When diffusion of the pair of substitutional Mg and a vacancy on Si sites along the Σ11 (113)[1-10] symmetric tilt grain boundary in fluorite NiSi2 is calculated with RPBE (remark: not checked against measurements), the energy of the defect at the boundary minus that of the same defect in bulk NiSi₂ is -1.35 eV.